Task: estimate the DFT-PBEsol result for the (010) surface of NaMn3O6 in C2/m (12.6 Å film).
Answer: total magnetic moment per atom 0.93 μB/atom

Task: estimate the DFT-HSE06 result for chalcopyrite zinc silicon arsenide in I-42d, tetragonal.
Answer: calculated largest gap near EF 1.840 eV and calculated HOMO-LUMO gap 1.840 eV
Experiment gives it a band gap of 1.7 eV (chalcopyrite, 300 K, direct).